DFT results

* α-Si₃N₄, neutral vacant nitrogen site (site 2 of 4), 28-atom supercell: GGA-PBEsol mean radial shift ⟨Δr⟩ of the defect's first neighbours (negative if inward) -0.076 Å, largest displacement magnitude among host-lattice atoms 0.082 Å